Calculated properties

Q: What does the Bethe-Salpeter equation (on r²SCAN's bands) give for zircon-type ScPO₄ (gap: HSE06)?
A: The binding energy of the lowest singlet exciton by the Bethe-Salpeter equation is 1.246 eV, the height of the first bright exciton above the lowest singlet is 80 meV and the height of the lowest singlet exciton above the lowest triplet is 14.1 meV.

Task: estimate the the Bethe-Salpeter equation (on r²SCAN's bands) result for scheelite HfGeO₄ (gap: G0W0).
Answer: binding energy of the lowest singlet exciton by the Bethe-Salpeter equation 0.600 eV, height of the first bright exciton above the lowest singlet 0.000 meV, separation of the lowest singlet from the first that isn't dark 0.000 meV, total oscillator strength of the first bright exciton 1.45 per nm³, best-polarised oscillator strength of the first bright exciton 2.2 per nm³ and height of the lowest singlet exciton above the lowest triplet 88.9 meV

Q: What does the Bethe-Salpeter equation (on r²SCAN's bands) give for orthorhombic AlSeCl (space group Pnma) (gap: HSE06)?
A: The binding energy of the lowest singlet exciton by the Bethe-Salpeter equation is 0.519 eV, the height of the first bright exciton above the lowest singlet is 248 meV, the total oscillator strength of the first bright exciton is 0.89 per nm³, the best-polarised oscillator strength of the first bright exciton is 2.7 per nm³ and the height of the lowest singlet exciton above the lowest triplet is 83.8 meV.

Task: estimate the the Bethe-Salpeter equation (on r²SCAN's bands) result for monoclinic sodium cobalt scandium oxide Na₂CoScO₄ (space group P2/m).
Answer: binding energy of the lowest singlet exciton by the Bethe-Salpeter equation 1.716 eV, height of the first bright exciton above the lowest singlet 1372 meV, separation of the lowest singlet from the first that isn't dark 1372 meV, total oscillator strength of the first bright exciton 0.25 per nm³, best-polarised oscillator strength of the first bright exciton 0.7 per nm³ and height of the lowest singlet exciton above the lowest triplet 670.7 meV

Q: What does the Bethe-Salpeter equation (on r²SCAN's bands) give for CsTl2VO4 (space group I-42m)?
A: The binding energy of the lowest singlet exciton by the Bethe-Salpeter equation is 0.214 eV and the height of the first bright exciton above the lowest singlet is 0.000 meV.

Q: What does the Bethe-Salpeter equation (on r²SCAN's bands) give for cubic thallium fluoride TlF (space group P2₁3)?
A: The binding energy of the lowest singlet exciton by the Bethe-Salpeter equation is 0.359 eV, the height of the first bright exciton above the lowest singlet is 36 meV and the total oscillator strength of the first bright exciton is 6.49 per nm³.

Task: estimate the the Bethe-Salpeter equation (on r²SCAN's bands) result for triclinic NO₂ClF₂ (space group P1̄).
Answer: binding energy of the lowest singlet exciton by the Bethe-Salpeter equation 3.556 eV, height of the first bright exciton above the lowest singlet 1756 meV, total oscillator strength of the first bright exciton 0.23 per nm³, best-polarised oscillator strength of the first bright exciton 0.7 per nm³ and splitting between the lowest singlet and triplet excitons 1116.1 meV

Q: What does the Bethe-Salpeter equation (on r²SCAN's bands) give for antifluorite Li₂S (space group Fm3̄m)?
A: The binding energy of the lowest singlet exciton by the Bethe-Salpeter equation is 0.481 eV, the height of the first bright exciton above the lowest singlet is 0.000 meV, the separation of the lowest singlet from the first that isn't dark is 0.000 meV, the total oscillator strength of the first bright exciton is 18.54 per nm³ and the best-polarised oscillator strength of the first bright exciton is 18.5 per nm³.

Task: estimate the the Bethe-Salpeter equation (on r²SCAN's bands) result for rhombohedral barium lead oxide Ba₃PbO₄ (space group R3m).
Answer: binding energy of the lowest singlet exciton by the Bethe-Salpeter equation 0.399 eV, height of the first bright exciton above the lowest singlet 0.000 meV, total oscillator strength of the first bright exciton 2.87 per nm³, best-polarised oscillator strength of the first bright exciton 4.3 per nm³ and height of the lowest singlet exciton above the lowest triplet 300.3 meV

Task: estimate the the Bethe-Salpeter equation (on r²SCAN's bands) result for KWO2N (space group Pbcm).
Answer: binding energy of the lowest singlet exciton by the Bethe-Salpeter equation 1.118 eV, height of the first bright exciton above the lowest singlet 20 meV, separation of the lowest singlet from the first that isn't dark 20 meV, total oscillator strength of the first bright exciton 4.56 per nm³, best-polarised oscillator strength of the first bright exciton 13.7 per nm³ and height of the lowest singlet exciton above the lowest triplet 229.0 meV

Q: What does the Bethe-Salpeter equation (on r²SCAN's bands) give for rhombohedral Li₂CN₂ (space group R3̄m) (gap: HSE06)?
A: The binding energy of the lowest singlet exciton by the Bethe-Salpeter equation is 1.686 eV, the height of the first bright exciton above the lowest singlet is 1332 meV and the height of the lowest singlet exciton above the lowest triplet is 814.7 meV.

Task: estimate the the Bethe-Salpeter equation (on r²SCAN's bands) result for orthorhombic BOF (space group Pmn2₁) (gap: G0W0).
Answer: binding energy of the lowest singlet exciton by the Bethe-Salpeter equation 1.919 eV, height of the first bright exciton above the lowest singlet 0.000 meV, separation of the lowest singlet from the first that isn't dark 0.000 meV, total oscillator strength of the first bright exciton 0.19 per nm³, best-polarised oscillator strength of the first bright exciton 0.6 per nm³ and height of the lowest singlet exciton above the lowest triplet 344.6 meV

Q: What does the Bethe-Salpeter equation (on r²SCAN's bands) give for Zn(NH3)I (space group C2/m)?
A: The binding energy of the lowest singlet exciton by the Bethe-Salpeter equation is 0.435 eV, the height of the first bright exciton above the lowest singlet is 0.000 meV and the height of the lowest singlet exciton above the lowest triplet is 564.1 meV.

Q: What does the Bethe-Salpeter equation (on r²SCAN's bands) give for Na2Sr2O3 (space group R-3m)?
A: The binding energy of the lowest singlet exciton by the Bethe-Salpeter equation is 0.562 eV, the height of the first bright exciton above the lowest singlet is 0.000 meV, the total oscillator strength of the first bright exciton is 3.17 per nm³ and the best-polarised oscillator strength of the first bright exciton is 4.8 per nm³.

Task: estimate the the Bethe-Salpeter equation (on r²SCAN's bands) result for monoclinic AlIBr₄ (space group C2).
Answer: binding energy of the lowest singlet exciton by the Bethe-Salpeter equation 1.800 eV, height of the first bright exciton above the lowest singlet 1304 meV, total oscillator strength of the first bright exciton 0.19 per nm³, best-polarised oscillator strength of the first bright exciton 0.6 per nm³ and height of the lowest singlet exciton above the lowest triplet 663.8 meV

Task: estimate the the Bethe-Salpeter equation (on r²SCAN's bands) result for orthorhombic TiBrF₃ (space group Cmc2₁).
Answer: binding energy of the lowest singlet exciton by the Bethe-Salpeter equation 2.427 eV, height of the first bright exciton above the lowest singlet 1151 meV, separation of the lowest singlet from the first that isn't dark 443 meV, total oscillator strength of the first bright exciton 0.16 per nm³, best-polarised oscillator strength of the first bright exciton 0.5 per nm³ and height of the lowest singlet exciton above the lowest triplet 293.5 meV

Q: What does the Bethe-Salpeter equation (on r²SCAN's bands) give for GaCl3 (space group C2/m)?
A: The binding energy of the lowest singlet exciton by the Bethe-Salpeter equation is 1.868 eV, the height of the first bright exciton above the lowest singlet is 0.000 meV, the total oscillator strength of the first bright exciton is 0.22 per nm³ and the height of the lowest singlet exciton above the lowest triplet is 416.3 meV.